DFT results

We ran r2SCAN+rVV10 on a N-on-O substitution (N_O) (site 6 of 6) in Sr2H3B5O11 [#5] (1 out of 22) and found that its net spin moment of the cell is 1 μB and its largest spin moment on one atom is 0.467 μB.
When the (11-20) surface plane of CsRhSe2 [#160] (film thickness 7.8 Å) is calculated with r2SCAN, the electron affinity is 2.55 eV.
When the (110) surface of BaPdZn2 [Cmcm] (11.8 Å film) is calculated with HSE06, the work function is 3.43 eV.
We ran HSE06 on the (11-20) surface plane of HfTaNb2C4 [#160] (film thickness 6.3 Å) and found that its theoretical band gap is 0.00 eV.
We ran r2SCAN+D3(BJ)-ATM on a neutral O interstitial defect (O_i) in TiMo2SiC4 [#156] (32-atom host supercell) and found that its density of states within about 0.4 eV of the Fermi level is 0.258 states/eV per atom.
When BaAg2GeSeS3 [Cm] is calculated with SevenNet-l3i5 (machine-learned potential), the volume is 25.3 Å³ per atom.
We ran LDA on a neutral Al vacancy in Hf2RhAl3 [R-3m] (24-atom cell, from the pure elements) (remark: doubtful: it includes the strain energy of another functional's geometry) and found that its formation energy is 2.93 eV.
We ran LDA on the (110) surface of Co3PdNi2 [P4/mmm] (7.1 Å film) (remark: doubtful: it includes the strain energy of another functional's geometry) and found that its surface energy is 2.94 J/m².
When a Sb-on-Cd substitution (Sb_Cd) in Cu2CdSiS2Se2 [#5] (1 out of 4) is calculated with PET-OMat-S+D3(BJ) (machine-learned potential), the substitution energy is 2.01 eV.
We ran r2SCAN+SOC on the (100) surface of VRh [Cmmm] (8.6 Å film) and found that its work function is 4.56 eV.
When the (0001) surface plane of FeCo3Ni3 [#176] (film thickness 10.0 Å) is calculated with PBEsol, the magnetic moment is 1.39 μB per atom.
We ran MACE-MPA-0 (machine-learned potential) on a Fe-on-Mn substitution (Fe_Mn) in WMn4Al [#216] (1 out of 16) and found that its substitution energy is 0.21 eV.
When a (010)-oriented film of silver(II,III) oxide (≈9-Å-thick layer) is calculated with PBEsol, the density of states within about 0.2 eV of the Fermi level is 0.605 states/eV per atom.
We ran PBEsol on a neutral vacant Br site (Va_Br) (site 1 of 2) in Cs2NbSBr5 [#107] (36-atom host supercell) and found that its theoretical widest gap near the Fermi level is 1.429 eV and its theoretical gap between filled and empty levels is 0.000 eV.
We ran MEAM (force field) on the (110) surface plane of Fe2CoNi4 [#139] (film thickness 5.2 Å) and found that its surface energy is 2.06 J/m².
We ran HISS on a freestanding sheet of CrTe2I [#12] (2 layers thick) and found that its ionization energy is 5.81 eV.
When a (10-10) film of Hf6CuTe2 (about 13 Å thick (on the ordered crystal's own axes), with Ti for the outermost Hf) is calculated with HSE06, the magnetic moment is 0.24 μB per atom.
We ran HISS on the (010) surface plane of Mn2TiSe4 [#8] (film thickness 7.0 Å) and found that its theoretical band gap is 1.77 eV.
When Mo3Co5 [#65] is calculated with PBEsol, the formation energy is 0.02 eV per atom.
When the (100) surface of SnGeTe2 [Fdd2] (19.4 Å film) is calculated with OFR2 (remark: doubtful: it includes the strain energy of another functional's geometry), the surface energy is 0.38 J/m².
When an In-on-Hg substitution (In_Hg) in Cu2HgGeS3Se [#8] (1 out of 4) is calculated with PBEsol (remark: doubtful), the net spin moment of the cell is 0.088 μB and the largest spin moment on one atom is 0.009 μB.
We ran HSE06 on a sheet of PdSeO3 [C2/m] (3 layers) and found that its theoretical smallest direct gap is 2.240 eV and its hole mass (harmonic mean over directions) is 1.743 m_e.
When MgTi5Ni6 [#71] is calculated with MACE-MPA-0 (machine-learned potential), the bulk modulus is 129 GPa.
We ran r2SCAN+D3(BJ)-ATM on the (10-10) surface of Ti6In2N [P-3m1] (20.4 Å film) and found that its density of states within about 0.2 eV of the Fermi level is 1.183 states/eV per atom.